DFT (r2SCAN) run on reduced-density amorphous InGaZnO4 (ρ = 5.53 g cm⁻³), In atom (bonded to 5 O; 3.99 Å from the defect) at interstitial H (charge +1; as a hydroxyl; nearest metals Zn at 2.5 Å, In at 2.6 Å, Zn at 2.6 Å, Ga at 2.7 Å and Zn at 2.9 Å) (remark: not checked against measurements; a learned potential made the glass; the structure isn't a minimum in HSE06; includes a lasting rearrangement of the glass; without the cell's charged background, about 0.2 eV higher per unit of positive charge; with the core hole its sign may differ) finished: initial-state ΔBE(In 1s) vs. the In mean in the defect-free film = -0.46 eV, initial-state In 1s core-level binding energy shift relative to the same atom in the defect-free structure = -0.11 eV
DFT (r2SCAN) run on am-In2O3, In atom (bonded to 5 O; to 6 O without the defect; 3.74 Å from the defect) at interstitial H (charge -1; as a hydroxyl; nearest metals In at 2.6 Å, In at 2.7 Å, In at 2.7 Å, In at 2.8 Å and In at 2.9 Å) (remark: not checked against measurements; a learned potential made the glass; it may ionize in a larger cell; metals trap two of the electrons, and in HSE06 such forms are almost never as stable as charge +1; without the cell's charged background, about 0.2 eV higher per unit of positive charge; with the core hole its sign may differ) finished: initial-state ΔBE(In 1s) vs. the In mean in the defect-free film = 0.24 eV, initial-state In 1s core-level binding energy shift relative to the same atom in the defect-free structure = 0.13 eV